{"formula": "the gas-phase reaction CH3C(CH3)C(CH3)CH3 → dmbd + H2", "case": "dmbd: 2,3-dimethylbutadiene", "xc": "ωB97M-V//PBE0-D3(BJ)", "remark": "not checked against measurements", "Δ_rH(298 K) [kJ/mol]": 116.6}
{"formula": "Σ59 (553)[1-10] symmetric tilt grain boundary in bcc Mo", "xc": "PBEsol + Landauer transport", "remark": "the same calculation in r2SCAN missed its lab check", "AR [fΩ m²]": 0.902, "mean electron reflection probability [%]": 52.9, "Landauer conductance per unit area [×10¹⁵ S/m²]": 0.5860}
{"formula": "the reaction W((CH3)3CN)2(N(CH3)2)2* + H* → W((CH3)3CN)2(N(CH3)2)* + HN(CH3)2* on W(110)", "xc": "rev-vdW-DF2", "remark": "this method puts whole depositions too far uphill", "energy change of the surface reaction, each species adsorbed on its own [eV]": -0.24}
{"formula": "reaction Ta((CH3)3CN)(N(CH3)2)* → Ta((CH3)3CN)* + N(CH3)2* on Si-terminated TaSi2(10-12)", "xc": "harmonic transition-state theory on rev-vdW-DF2", "remark": "this method missed its lab check on barriers; the barrier may be too low, as DFT didn't follow the whole path", "200 °C forward rate constant, log10(k/s⁻¹)": -0.2, "300 °C forward rate constant, log10(k/s⁻¹)": 1.9, "400 °C forward rate constant, log10(k/s⁻¹)": 3.4, "log10 of the site-normalized backward rate constant in s⁻¹ at unit coverages, 300 °C": 6.6}